Relaxed structures from a DFT study of the aqueous cleavage of the Si-C bond of Si(OSiH3)2(OH)-CH3 (a cluster model of a low-k organosilicate) by water (helped by NH3); 3 further explicit waters

They can include metastable forms and fragments. Learned potentials proposed many of the starting structures.

The reactants' complex (1 C, 21 H, 1 N, 7 O and 3 Si atoms, singlet), relaxed in B3LYP-D4 in a continuum of water:
33
pbc="F F F"
O 0.267 -0.07 0.412
Si 1.723 -0.726 0.513
O 2.734 -0.048 -0.623
Si 2.623 1.009 -1.875
O 1.664 -2.343 0.14
Si 0.718 -3.43 -0.646
C 2.544 -0.567 2.164
O -1.264 -0.342 -1.723
N -0.482 2.464 0.625
O -3.481 1.193 -1.387
O -3.123 1.61 1.331
O -1.739 -0.712 2.012
H -2.73 0.752 1.619
H 1.654 0.527 -2.894
H 3.963 1.13 -2.495
H 2.181 2.345 -1.399
H 0.703 -3.16 -2.105
H -0.675 -3.386 -0.135
H 1.281 -4.781 -0.409
H 3.542 -1.032 2.161
H 2.661 0.495 2.435
H 1.94 -1.054 2.947
H -0.655 -0.244 -0.93
H -0.723 -0.099 -2.489
H -1.473 2.361 0.934
H -0.076 1.472 0.532
H 0.046 3.01 1.312
H -0.451 2.947 -0.278
H -2.684 0.624 -1.554
H -3.36 1.459 0.385
H -2.135 -1.525 1.664
H -4.238 0.653 -1.656
H -0.955 -0.527 1.412

The products' complex (1 C, 21 H, 1 N, 7 O and 3 Si atoms, singlet), relaxed in B3LYP-D4 in a continuum of water:
33
pbc="F F F"
O 1.017 0.098 0.203
Si -0.292 -0.703 0.627
O -1.214 -1.04 -0.697
Si -2.719 -1.378 -1.251
O 0.078 -2.158 1.307
Si 0.39 -3.742 1.021
C -1.79 2.315 -1.496
O 1.417 0.612 -2.403
N 3.371 -0.962 0.606
O -1.225 0.048 1.747
O 1.412 2.64 0.788
O -1.038 2.755 1.957
H 2.383 -0.521 0.443
H -3.742 -0.591 -0.518
H -2.776 -1.039 -2.692
H -3.014 -2.823 -1.08
H -0.512 -4.273 -0.032
H 1.798 -3.912 0.58
H 0.179 -4.496 2.279
H -1.864 1.749 -2.436
H -0.778 2.207 -1.084
H -2.518 1.921 -0.773
H 1.236 0.412 -1.445
H 0.651 1.133 -2.686
H 3.453 -1.843 0.088
H 4.105 -0.321 0.287
H 3.512 -1.154 1.604
H -2 3.377 -1.688
H -1.185 1.036 1.818
H 1.277 1.675 0.541
H 1.457 3.113 -0.056
H -0.133 2.842 1.558
H -0.934 3.023 2.882

An intermediate (1 C, 21 H, 1 N, 7 O and 3 Si atoms, singlet), relaxed in B3LYP-D4 in a continuum of water:
33
pbc="F F F"
O 0.935 -1.863 -0.079
Si 0.822 -0.07 -0.128
O 2.499 0.116 -0.229
Si 3.787 -0.856 0.041
O 0.66 1.746 -0.311
Si 1.849 2.864 -0.303
C 0.002 -0.025 1.561
O -0.058 -0.22 -1.588
N -2.504 -1.472 -0.981
O -3.694 0.708 0.377
O -1.871 2.627 -0.267
O -1.176 -3.233 0.827
H 1.152 -2.259 -0.935
H 3.889 -1.947 -0.963
H 3.755 -1.46 1.398
H 5.004 -0.012 -0.067
H 2.681 2.83 0.93
H 1.197 4.203 -0.355
H 2.758 2.777 -1.478
H 0.182 -0.936 2.15
H -1.089 0.078 1.432
H 0.339 0.847 2.141
H -3.088 -1.864 -1.725
H -0.243 0.647 -1.977
H -3.026 -0.727 -0.463
H -1.639 -1.043 -1.378
H -2.204 -2.223 -0.323
H -3.67 0.575 1.336
H -3.022 1.417 0.2
H -0.924 2.316 -0.256
H -1.894 3.388 0.332
H -0.341 -2.773 0.523
H -1.071 -4.157 0.557
